First-principles data

The (10-10) surface of Pb2SnS2Te in P-3m1 (3.7 Å film) was studied in hybrid DFT (HSE06), where its nearest-neighbor distance averaged over all atoms equals 2.659 angstrom, its extent of the slab's atomic coordinates along the surface normal equals 3.435 angstrom and its minimum distance between any two atoms equals 2.526 angstrom.

Within DFT (r2SCAN), the (10-11) surface of Ag2Al3 in R-3m (7.6 Å film) is found to have a nearest-neighbor distance averaged over all atoms of 2.679 angstrom, an extent of the slab's atomic coordinates along the surface normal of 6.641 angstrom and a minimum distance between any two atoms of 2.632 angstrom.

The (100) surface plane of CsPdRbSe2 in Imm2 (7.6 Å thick film) was studied in DFT (r2SCAN), where its nearest-neighbor distance averaged over all atoms equals 2.821 angstrom, its extent of the slab's atomic coordinates along the surface normal equals 7.009 angstrom and its minimum distance between any two atoms equals 2.357 angstrom.

The (10-10) surface plane of Ag6LaSr2 in P6/mmm (7.1 Å thick film) was studied in DFT (r2SCAN), where its nearest-neighbor distance averaged over all atoms equals 2.913 angstrom, its extent of the slab's atomic coordinates along the surface normal equals 4.710 angstrom and its minimum distance between any two atoms equals 2.708 angstrom.

Within DFT (PBEsol), the (11-20) surface plane of CsPrS2 in R-3m (4.2 Å thick film) is found to have a nearest-neighbor distance averaged over all atoms of 2.840 angstrom, an extent of the slab's atomic coordinates along the surface normal of 2.688 angstrom and a minimum distance between any two atoms of 2.639 angstrom.

The (10-10) surface of Cs2UI6 in P-3m1 (14.3 Å film) was studied in DFT (PBEsol), where its nearest-neighbor distance averaged over all atoms equals 3.179 angstrom, its extent of the slab's atomic coordinates along the surface normal equals 12.01 angstrom and its minimum distance between any two atoms equals 2.947 angstrom.

Within DFT (PBEsol), a (100) slab of AgNiZn4 (thickness ≈ 13 Å, indexed as {001} in the underlying tetragonal cell, Li substituted for the outermost Zn) is found to have a nearest-neighbor distance averaged over all atoms of 2.523 angstrom, a thickness d from the bottommost to the topmost atom of 11.61 angstrom and a nearest-neighbour distance from a substitution site to the rest of the slab of 2.566 angstrom.

Within DFT (PBEsol), the (010) surface plane of Ca2S6SnZr in P21/c (14.0 Å thick film) is found to have a nearest-neighbor distance averaged over all atoms of 2.528 angstrom, an extent of the slab's atomic coordinates along the surface normal of 12.92 angstrom and a minimum distance between any two atoms of 2.362 angstrom.

Within DFT (PBEsol), a (100) slab of F3GeK (slab thickness of about 14 Å, indexed in the ordered cell, K atoms nearest the surface replaced with Cs) is found to have a nearest-neighbor distance averaged over all atoms of 2.036 angstrom, a thickness d from the bottommost to the topmost atom of 12.30 angstrom and a nearest-neighbour distance from a substitution site to the rest of the slab of 2.903 angstrom.

The (11-20) surface plane of HfNZr in P3m1 (8.1 Å thick film) was studied in DFT (r2SCAN), where its nearest-neighbor distance averaged over all atoms equals 2.148 angstrom, its extent of the slab's atomic coordinates along the surface normal equals 6.476 angstrom and its minimum distance between any two atoms equals 2.068 angstrom.

Within HSE06+D3, a sheet of ScBi2SbTe6 in Pm (2 layers) is found to have a nearest-neighbor distance averaged over all atoms of 2.950 angstrom, a thickness d from the bottommost to the topmost atom of 17.84 angstrom and a mean spacing of neighbouring layers of 10.48 angstrom.

The (100) surface plane of CeCuOTe in P4/nmm (12.1 Å thick film) was studied in DFT (PBEsol), where its nearest-neighbor distance averaged over all atoms equals 2.383 angstrom, its extent of the slab's atomic coordinates along the surface normal equals 10.35 angstrom and its minimum distance between any two atoms equals 2.175 angstrom.